First-principles data

Formula & Symmetry & Theory & Remark & Maximum zone-center phonon frequency (no LO-TO splitting) [cm^-1] \\
\hline
CoAgCu6 & P2/m & EAM (force field) & without LO-TO splitting & 272 \\
Mg4PdAu2 & R-3m & PET-OMat-S (machine-learned potential) & without LO-TO splitting & 264 \\
Sc2Ag2Cu2InSn & P-4m2 & GGA-PBEsol & without LO-TO splitting & 232 \\
YPd5Ge2 & Immm & PET-OMat-S (machine-learned potential) & without LO-TO splitting & 260 \\